Simulation summary

r²SCAN predicts that the (1 0 0) face of RuAsP (No. 31) has a surface energy of 1.7 J/m^2.
r²SCAN predicts that the (11-20) face of Cu2LaBS4 (No. 152) has a surface energy of 0.7 J/m^2.
r2SCAN+rVV10 gives the (5 1 0) face of In5AsP4 (No. 36) a surface energy of 0.7 J/m^2.
r2SCAN+rVV10 predicts that the (1 0 3) face of chalcopyrite cadmium silicon arsenide has a surface energy of 0.9 J/m^2.
r2SCAN+rVV10 predicts that the (013) surface of KNaGa2BiSb7 (Pmn21) (remark: may be polar) has a surface energy of 0.6 J/m^2.
r²SCAN gives the (3-2-12) surface of BaSr3In6Ga2Ge15 (R3) (remark: perhaps lowered by a distortion) a surface energy of 0.7 J/m^2.
r²SCAN gives the (10-14) face of RhBO3 (No. 167) a surface energy of 1.4 J/m^2.
r²SCAN gives the (1 0 -1) face of Ta2YO5N (No. 7) (remark: may be polar) a surface energy of 1.6 J/m^2.
r2SCAN+D3 predicts that the (10-1) surface of Ta3SeS8 (P21/m) has a surface energy of 0.3 J/m^2.
r²SCAN gives the (14-50) face of UBi6O12 (No. 148) a surface energy of 0.3 J/m^2.
r²SCAN predicts that the (321) surface of Nb6IrSi (Pm-3) has a surface energy of 2.5 J/m^2.
r2SCAN+rVV10 gives the (0001) face of GaSi2Se (No. 164) a surface energy of 0.1 J/m^2.
r2SCAN+U predicts that the (1 1 0) face of MnGeO4 (No. 65) has a surface energy of 1.3 J/m^2.
r²SCAN predicts that the (1 1 1) face of ScPdTe (No. 62) has a surface energy of 0.1 J/m^2.
r²SCAN gives the (1 0 0) face of sodium molybdate (Na2MoO4) (No. 227) a surface energy of 0.5 J/m^2.
r²SCAN predicts that the (101) surface of HfSn2S4 (Pnma) has a surface energy of 0.2 J/m^2.
r2SCAN+rVV10 predicts that the (11-21) face of Ru3Ti3As2P (No. 189) has a surface energy of 1.7 J/m^2.
r²SCAN gives the (0 1 0) face of mercurous tungstate (Hg2WO4) (No. 15) a surface energy of 0.3 J/m^2.
r2SCAN+rVV10 predicts that the (0 2 1) face of SnAg3Ge3SiP6 (No. 42) (remark: may be polar) has a surface energy of 1.1 J/m^2.
r²SCAN predicts that the (0 0 1) face of NaAlC2N4 (No. 60) has a surface energy of 0.5 J/m^2.
r²SCAN predicts that the (010) surface of Ca3Mg5Zn10 (Cc) has a surface energy of 0.9 J/m^2.
r2SCAN+rVV10 gives the (0 1 0) face of bismuth oxyiodate (BiO(IO3)) (No. 29) a surface energy of 0.4 J/m^2.
r²SCAN gives the (11-26) surface of Al6WO12 (R-3) a surface energy of 1.7 J/m^2.
r²SCAN gives the (10-2) surface of Ca3LaHfTaO9 (P21/c) a surface energy of 1.3 J/m^2.